{"formula": "ZnBeSe₂", "sg": "Cc", "xc": "PBEsol", "remark": "doubtful: it relaxed to a cell whose proportions differ from the given one's by over 8%", "calculated band gap [eV]": 2.39}
{"formula": "Sn₅SrTe₆", "sg": "C2/m", "xc": "HSE06", "calculated band gap [eV]": 0.74}
{"formula": "MnHgNa₂Cl₆", "sg": "R3", "xc": "HSE06", "calculated band gap [eV]": 2.59}
{"formula": "Li3MgIn4", "sg": "P-4m2", "xc": "PBEsol", "calculated band gap [eV]": 0.00}
{"formula": "Pb₃Sn₂S₂Se₃", "sg": "R3m", "xc": "HSE06", "calculated band gap [eV]": 0.35}
{"formula": "Cd3Zn2Se3Te2", "sg": "Cm", "case": "-2.25% uniaxial strain along [100], other dimensions held", "xc": "PBEsol", "calculated band gap [eV]": 0.52}
{"formula": "InCuHf", "sg": "P-62m", "case": "+1% biaxial strain in the (0001) plane", "xc": "BLYP", "calculated band gap [eV]": 0.00}
{"formula": "Y4AsSb2Se", "sg": "Imma", "case": "Imma order with 62% unlike pairs", "xc": "HISS", "calculated band gap [eV]": 0.00}
{"formula": "BiSrSbB₂O₇", "sg": "R3", "xc": "r²SCAN", "calculated band gap [eV]": 2.96}
{"formula": "GaAlZn₄O₇", "sg": "P6₃/mmc", "case": "-3% biaxial strain in the (0001) plane", "xc": "LC-ωPBE", "calculated band gap [eV]": 8.70}
{"formula": "MgCd2HgTe4", "sg": "P3m1", "xc": "PBE0", "calculated band gap [eV]": 1.77}
{"formula": "Te", "sg": "P3121", "xc": "r2SCAN-L", "calculated band gap [eV]": 0.54, "experimental value": "band gap = 0.33 eV (298 K)"}
{"formula": "C₂₀H₁₆Br₂", "sg": "P-1", "case": "at 4.5 GPa", "xc": "HSE06+D3", "calculated band gap [eV]": 3.76}
{"formula": "antiperovskite SnCa₃O", "case": "+0.75% biaxial strain in the (110) plane", "xc": "HSE06", "calculated band gap [eV]": 0.44}
{"formula": "CdO", "sg": "R3m", "xc": "AK13", "calculated band gap [eV]": 1.06, "experimental value": "CdO (rock-salt, Fm-3m): band gap = 0.8 eV (298 K, indirect)"}
{"formula": "C₆H₁₀O₆", "sg": "C2", "case": "at 6 GPa", "xc": "HSE06+D3", "calculated band gap [eV]": 5.72}
{"formula": "Cu3Fe2Co", "sg": "Pm", "case": "at 6 GPa", "xc": "PBEsol", "calculated band gap [eV]": 0.00}
{"formula": "RuCo2Ni2", "sg": "C2/m", "xc": "LDA", "calculated band gap [eV]": 0.00}
{"formula": "CHN₅O₃", "sg": "Cc", "xc": "rVV10", "calculated band gap [eV]": 2.94}
{"formula": "ordered Si₁.₅Sn₀.₅C", "sg": "P3m1", "case": "+0.75% biaxial strain in the (0001) plane", "xc": "LDA", "calculated band gap [eV]": 0.00}
{"formula": "InCu₂BSe₄", "sg": "Aem2", "xc": "PBEsol", "remark": "doubtful: it relaxed to a cell whose proportions differ from the given one's by over 8%", "calculated band gap [eV]": 0.00}
{"formula": "Sn₂CuAs₃", "sg": "Cc", "case": "+4.5% shear strain between [100] and [010]", "xc": "HSEsol", "remark": "doubtful: the k-points may have missed a band edge, or a crossing of bands", "calculated band gap [eV]": 0.19}
{"formula": "InBN₂", "sg": "P-6m2", "case": "on the lattice of GaBN2", "xc": "LDA", "calculated band gap [eV]": 0.00}
{"formula": "Al₂ZnSe₄", "sg": "R-3m", "xc": "DD-RSH-CAM", "calculated band gap [eV]": 2.30, "experimental value": "Al2ZnSe4 (phase not stated): band gap = 3.68 eV (single crystal, 10 K, direct, A exciton series limit, E||c, excitonic reflection spectra)"}